| Compound | Space group | Functional | Volume [A^3/atom] |
|---|---|---|---|
| Ta2Au | Fmmm | DFT (PBEsol) | 17 |